DFT results

* cubic LaTi2Al20 [Fd-3m, No. 227]: optB86b-vdW net magnetic moment 0.0 μB per atom
* skutterudite CeOs4P12: DFT-PBE net magnetic moment 0.0 μB per atom
* tetragonal LuNi2B2C [I4/mmm, No. 139]: BLYP net magnetic moment 0.0 μB per atom
* kagome CsTi3Bi5: r2SCANh net magnetic moment 0.0 μB per atom
* cubic MnPd [Pm-3m, No. 221]: BEEF-vdW (remark: in its own antiferromagnetic order) net magnetic moment 0.0 μB per atom
* pyrite-type NiSe2 [Pa-3]: PBE+U (remark: in its own antiferromagnetic order) net magnetic moment 0.0 μB per atom
* orthorhombic MoI2 [Cmce, No. 64]: RPBE (remark: it relaxed far from the starting structure) net magnetic moment 0.0 μB per atom
* cubic Be3Mn4Si3O12S [P-43n, No. 218]: r2SCAN+D3 (remark: D3 may have made this false; in its own antiferromagnetic order) net magnetic moment 0.0 μB per atom
* rutile NiF2: revPBE+D3 (remark: D3 may have made this false; in its own antiferromagnetic order) net magnetic moment 0.0 μB per atom
* cubic GdB6 [Pm-3m, No. 221]: DFT-PBE (remark: in its own antiferromagnetic order) net magnetic moment 0.0 μB per atom
* orthorhombic CuGeO3 [Pmma]: DFT (LDA) (remark: in its own antiferromagnetic order) net magnetic moment 0.0 μB per atom
* monoclinic CuCd(SeO3)2 [P21/c, No. 14]: SCAN (remark: in its own antiferromagnetic order) net magnetic moment 0.0 μB per atom
* orthorhombic Gd4GaSbS9 [Aea2, No. 41]: vdW-DF3-opt2 (remark: in its own antiferromagnetic order) net magnetic moment 0.0 μB per atom
* TaMn2 Laves phase: revPBE (remark: in its own antiferromagnetic order) net magnetic moment 0.0 μB per atom
* PrFe4P12 [Im-3]: MS2 (remark: 4f moments left out) net magnetic moment 0.0 μB per atom
* Tl2Ba2CaCu2O8 [I4/mmm]: revPBE+D3 net magnetic moment 0.0 μB per atom
* orthorhombic bixbyite Mn2O3: PBE+D3 (remark: D3 may have made this false; in its own antiferromagnetic order) net magnetic moment 0.0 μB per atom
* A15 V3Si: vdW-DF2 net magnetic moment 0.0 μB per atom
* Magnéli phase V4O7: r2SCAN0 (remark: in its own antiferromagnetic order) net magnetic moment 0.0 μB per atom
* orthorhombic La4FeSb2Se10 [Pbcm, No. 57]: BLYP (remark: in its own antiferromagnetic order) net magnetic moment 0.0 μB per atom
* K6Yb3P5S20 [C2/c]: DFT-PBEsol net magnetic moment 0.1 μB per atom
* tetragonal Na2Ti2As2O [I4/mmm, No. 139]: MS2 (remark: in its own antiferromagnetic order) net magnetic moment 0.0 μB per atom
* trigonal Ba3NiTa2O9 [P-3m1, No. 164]: RPBE (remark: in its own antiferromagnetic order) net magnetic moment 0.0 μB per atom
* γ′-Fe4N [Pm-3m]: DFT-PBE net magnetic moment 2.0 μB per atom [experiment: saturation moment per atom = 1.8 μB (γ', 0 K)]
* Eu3Fe5O12 [Ia-3d]: PBE0 net magnetic moment 0.7 μB per atom [experiment: saturation moment per atom = 0.139 μB (garnet)]
* BaFe12O19 [P63/mmc]: DFT-PBEsol net magnetic moment 0.5 μB per atom [experiment: saturation moment per atom = 0.625 μB (M-type hexaferrite, low temperature)]
* perovskite SmCrO3: r2SCAN+D3 (remark: in its own antiferromagnetic order; 4f moments left out) net magnetic moment 0.0 μB per atom
* Co2Si [Pnma]: LAK (remark: in its own antiferromagnetic order) net magnetic moment 0.0 μB per atom
* PdCrO2 delafossite: BEEF-vdW (remark: in its own antiferromagnetic order) net magnetic moment 0.0 μB per atom
* L21 Ni2ZrAl: r2SCAN+rVV10 net magnetic moment 0.0 μB per atom
* trigonal MnI2 [P-3m1, No. 164]: revTPSS (remark: it relaxed far from the starting structure; in its own antiferromagnetic order) net magnetic moment 0.0 μB per atom
* beta-CoAl: rev-vdW-DF2 net magnetic moment 0.0 μB per atom